r2SCAN on r2SCAN+rVV10 geometries run on Cu(111) (clean surface), C atom (bonded to 3 H and C; one of 3 alike) of intact adsorbed AsH2(tBu), coverage 1.14 × 10¹⁴ cm⁻² finished: C Bader charge (ground state) = -0.03 e, range of initial-state C 1s core-level shifts among like atoms (max − min) = 0.19 eV
r2SCAN on r2SCAN+rVV10 geometries run on Al(111) (clean surface), C atom (in C5H7CuO2; bonded to O and 2 C; one of 2 alike) of the adsorbed product of the step Cu(acac)2 → Cu(acac)* + acac*, coverage 0.91 × 10¹⁴ cm⁻² (remark: the product may have lower forms) finished: C Bader charge (ground state) = 0.82 e, range of initial-state C 1s core-level shifts among like atoms (max − min) = 0.11 eV
r2SCAN on r2SCAN+rVV10 geometries run on pristine (001) facet of m-HfO2, C atom (bonded to 3 H and Al, and to Hf of the surface) of intact adsorbed AlMe3, coverage 0.95 × 10¹⁴ cm⁻² (remark: the surface is metastable, as it has a lower form; at best metastable, as a reacted form is lower) finished: C Bader charge (ground state) = -0.75 e, final-state Bader charge of C, including the core-hole charge = -1.39 e, change in adsorbate Bader electron population from the ground state to the core-hole state (overestimates electron transfer) = 0.22
r2SCAN on r2SCAN+rVV10 geometries run on Co(0001) (clean surface), C atom (in C11H10Co2O5; bonded to O and Co, and to 3 Co of the surface; one of 3 alike) of the adsorbed product of the step CCTBA → CO* + C11H10Co2O5* (CCTBA dissociates at its Co-C bond), coverage 1.19 × 10¹⁴ cm⁻² (remark: the product may have lower forms) finished: C Bader charge (ground state) = 0.56 e, final-state Bader charge of C, including the core-hole charge = -0.15 e, C atomic spin moment (ground state) = -0.05 μB, local spin magnetic moment on C in the core-hole state = -0.12 μB, change in adsorbate Bader electron population from the ground state to the core-hole state (overestimates electron transfer) = 1.05, range of initial-state C 1s core-level shifts among like atoms (max − min) = 0.07 eV
r2SCAN on r2SCAN+rVV10 geometries run on (111)-oriented bixbyite In2O3 with a bare surface, C atom (bonded to 3 H and C; C-C 1.52 Å) of intact adsorbed iPrOH, coverage 0.56 × 10¹⁴ cm⁻² finished: C Bader charge (ground state) = 0.02 e, final-state Bader charge of C, including the core-hole charge = -1.12 e, change in adsorbate Bader electron population from the ground state to the core-hole state (overestimates electron transfer) = 0.11
r2SCAN on r2SCAN+rVV10 geometries run on Ir(111) (clean surface), C atom (bonded to H and 2 C; one of 2 alike) of intact adsorbed (1,5-cyclooctadiene)(ethylcyclopentadienyl)iridium, coverage 0.63 × 10¹⁴ cm⁻² (remark: partly dissociated, with a bond stretched by over 18%; a charge-transfer final state, so the main line may lie higher) finished: final-state Bader charge of C, including the core-hole charge = -1.26 e, change in adsorbate Bader electron population from the ground state to the core-hole state (overestimates electron transfer) = 0.83
r2SCAN on r2SCAN+rVV10 geometries run on dimer-reconstructed Si0.5Ge0.5(100) bearing OH on Si and H on Ge in all dimers, in an alternating left-right pattern along the row, C atom (in C8H26N4Sn; bonded to 3 H and N; one of 8 alike) of reacted Sn(NMe2)4 (turned into C8H26N4Sn (with H2 from the slab, on Ge)), coverage 0.82 × 10¹⁴ cm⁻² (remark: one random arrangement of the alloy; other products may be lower) finished: C Bader charge (ground state) = 0.30 e, final-state Bader charge of C, including the core-hole charge = -0.81 e, change in adsorbate Bader electron population from the ground state to the core-hole state (overestimates electron transfer) = 0.18, range of initial-state C 1s core-level shifts among like atoms (max − min) = 0.63 eV
r2SCAN on r2SCAN+rVV10 geometries run on bare Pd(111), C atom (bonded to H, 2 C and Ru, and to Pd of the surface) of intact adsorbed Ru(EtCp)2, coverage 0.95 per nm² (remark: partly dissociated, with a bond stretched by over 18%) finished: C Bader charge (ground state) = -0.14 e, final-state Bader charge of C, including the core-hole charge = -1.21 e, change in adsorbate Bader electron population from the ground state to the core-hole state (overestimates electron transfer) = 0.81
r2SCAN on r2SCAN+rVV10 geometries run on AlN(0001) with 75% F coverage relative to the top-layer Al sites, C atom (bonded to O and 2 C; one of 2 alike) of intact adsorbed acetylacetone (enol), coverage 1.00 × 10¹⁴ cm⁻² (remark: the slab has an unscreened polarization field; a bond of the surface opens) finished: C Bader charge (ground state) = 0.80 e
r²SCAN run on 4H-silicon carbide, Al_Si–Cl_C, 4H polytype, -2 charge state, C site with 4 Si neighbors at 1.88–1.90 Å and Si site with 4 C neighbors at 1.88–1.89 Å finished: average Bader charge of 3 C atoms 2.4 Å from the defect center = -2.80 e, Bader charge on a single Si atom at 2.7 Å from the defect centre = 2.73 e, average Bader charge of 2 Si atoms 3.1 Å from the defect center = 1.90 e, average Bader charge of 3 Si atoms 3.2 Å from the defect center = 2.75 e, average Bader charge of 2 C atoms 3.8 Å from the defect center = -2.81 e, average Bader charge of 3 Si atoms 3.8 Å from the defect center = 2.73 e
r2SCAN on r2SCAN+rVV10 geometries run on Ta(110) (clean surface), C atom (in C2H5Al; bonded to 3 H and Al) of reacted AlMe3 (split into C2H5Al (on Ta), H (on Ta) and CH3 (on Ta)), coverage 0.81 × 10¹⁴ cm⁻² (remark: other products may be lower; a charge-transfer final state, so the main line may lie higher) finished: final-state Bader charge of C, including the core-hole charge = -1.36 e, change in adsorbate Bader electron population from the ground state to the core-hole state (overestimates electron transfer) = 0.84
r2SCAN on r2SCAN+rVV10 geometries run on hydroxylated (001) face of anatase-phase TiO2 bearing 4.7 terminal OH groups per square nanometer, C atom (in C4H9O; bonded to 3 H and C; one of 3 alike) of the adsorbed product of the step OH* + tBuOH → OtBu* + H2O, coverage 0.78 × 10¹⁴ cm⁻² (remark: the real surface's full reconstruction is left out; the product may have lower forms) finished: C Bader charge (ground state) = -0.03 e, final-state Bader charge of C, including the core-hole charge = -1.13 e, change in adsorbate Bader electron population from the ground state to the core-hole state (overestimates electron transfer) = 0.16, range of initial-state C 1s core-level shifts among like atoms (max − min) = 0.13 eV
r2SCAN on r2SCAN+rVV10 geometries run on clean In0.5Ga0.5As(110) slab, C atom (bonded to H and 2 C) of intact adsorbed acetylacetone (enol), coverage 0.69 × 10¹⁴ cm⁻² (remark: the alloy is an ordered stand-in; less sure, as electrons probably drifted into a level that the hole pulls down) finished: final-state Bader charge of C, including the core-hole charge = -1.28 e, change in adsorbate Bader electron population from the ground state to the core-hole state (overestimates electron transfer) = 0.31
r2SCAN on r2SCAN+rVV10 geometries run on OH-terminated α-cristobalite SiO2(101) bearing 4.9 single Si–OH groups per square nanometer, C atom (in C2H6OSSb; bonded to 3 H and C) of the adsorbed product of the step O-Sb(OEt)2* + H2S → O-Sb(OEt)(SH)* + EtOH (earlier: Sb(OEt)3 binds at O-H and loses OEt as EtOH), coverage 0.61 × 10¹⁴ cm⁻² (remark: the product may have lower forms) finished: C Bader charge (ground state) = 0.07 e
r2SCAN on r2SCAN+rVV10 geometries run on pristine (-111) facet of m-ZrO2, C atom (in C12H29N3Ta; bonded to N and 3 C) of reacted Ta(NtBu)(NEt2)3 (split into C12H29N3Ta (on O and Zr) and C4H10N (on Zr)), coverage 0.56 × 10¹⁴ cm⁻² (remark: other products may be lower) finished: C Bader charge (ground state) = 0.47 e, final-state Bader charge of C, including the core-hole charge = -0.66 e, change in adsorbate Bader electron population from the ground state to the core-hole state (overestimates electron transfer) = 0.17
r2SCAN on r2SCAN+rVV10 geometries run on clean silicon (111) surface with its 2×2 adatom–rest-atom reconstruction, C atom (bonded to H, C and N; one of 2 alike) of intact adsorbed pyridine, coverage 0.65 × 10¹⁴ cm⁻² (remark: the real surface's full reconstruction is left out; less sure, as electrons probably drifted into a level that the hole pulls down) finished: final-state Bader charge of C, including the core-hole charge = -0.85 e, change in adsorbate Bader electron population from the ground state to the core-hole state (overestimates electron transfer) = 0.41
r2SCAN on r2SCAN+rVV10 geometries run on bare a-Al2O3, C atom (in CF; bonded to F, and to O and Al of the surface) of reacted CF2 (split into CF (on Al and O) and F (on Al)), coverage 0.90 × 10¹⁴ cm⁻² (remark: one small patch, and a learned potential made the glass; other products may be lower) finished: C Bader charge (ground state) = 1.14 e
r²SCAN run on added carbon atom in amorphous Ta36Si14N50, single cell, most stable site, neighbours Ta 2.03, 2.21, 2.25, 2.39, 2.58 Å (remark: a most stable site has a host atom moved to another place, and a lower one may have been missed; a learned potential made the glass) finished: Bader atomic charge q(C) = -1.66 e, approximate partial atomic volume of carbon = 12.9 Å^3, Δr_max over all host atoms (found for N) = 3.00 Å
r2SCAN on r2SCAN+rVV10 geometries run on β-Ga2O3 (010) surface without adsorbates, C atom (in C4H10Ga; bonded to 2 H, C and Ga; C-C 1.53 Å, C-Ga 1.98 Å) of reacted GaEt3 (split into C4H10Ga (on O) and C2H5 (on Ga)), coverage 0.73 × 10¹⁴ cm⁻² (remark: the surface is metastable, as it has a lower form; other products may be lower) finished: C Bader charge (ground state) = -0.39 e, final-state Bader charge of C, including the core-hole charge = -1.20 e, change in adsorbate Bader electron population from the ground state to the core-hole state (overestimates electron transfer) = 0.20
r2SCAN on r2SCAN+rVV10 geometries run on structurally distorted (100)-oriented cubic TaN with a bare surface, C atom (bonded to H and 3 F) of intact adsorbed CHF3, coverage 0.65 × 10¹⁴ cm⁻² (remark: the thin slab distorts; the surface is metastable, as it has a lower form) finished: C Bader charge (ground state) = 1.80 e, final-state Bader charge of C, including the core-hole charge = 0.73 e, change in adsorbate Bader electron population from the ground state to the core-hole state (overestimates electron transfer) = 0.70
r2SCAN on r2SCAN+rVV10 geometries run on hexagonal La2O3(0001) hydroxylated to 10.0 OH groups/nm², C atom (bonded to H and 2 C) of intact adsorbed hexafluoroacetylacetone (enol), coverage 0.83 × 10¹⁴ cm⁻² (remark: one of several forms of this termination; the surface is metastable, as it has a lower form; a bond of the surface opens) finished: C Bader charge (ground state) = 0.03 e
r2SCAN on r2SCAN+rVV10 geometries run on β-Si3N4 (10-10) surface without adsorbates, C atom (in C6H17HfN3; bonded to 3 H and N; 3.3 Å above the adsorbate-free surface's top heavy atom; one of 2 alike) of reacted Hf(NMe2)4 (split into C6H17HfN3 (on N and Si), H (on N) and C2H6N (on Si)), coverage 0.76 × 10¹⁴ cm⁻² (remark: other products may be lower) finished: C Bader charge (ground state) = 0.37 e, final-state Bader charge of C, including the core-hole charge = -0.76 e, change in adsorbate Bader electron population from the ground state to the core-hole state (overestimates electron transfer) = 0.18, range of initial-state C 1s core-level shifts among like atoms (max − min) = 0.33 eV
r²SCAN run on HZO [No. 7], C_O–La_Zr, polar orthorhombic phase, Hf and Zr in alternate (001) planes, charge -1, on the O site with 2 Hf at 2.13 to 2.25 Å and 2 Zr at 2.13 to 2.26 Å, atom: C with 1 O at 1.57 Å, 2 Hf at 2.12 to 2.36 Å, 1 Zr at 2.13 Å and 1 La at 2.47 Å, part of the defect finished: net Bader charge on C in the ground state = -0.98 e
r2SCAN on r2SCAN+rVV10 geometries run on Pt(111) (clean surface), C atom (bonded to O and 2 C) of intact adsorbed acetylacetone (enol), coverage 0.94 × 10¹⁴ cm⁻² finished: C Bader charge (ground state) = 0.60 e, final-state Bader charge of C, including the core-hole charge = -0.48 e, change in adsorbate Bader electron population from the ground state to the core-hole state (overestimates electron transfer) = 0.93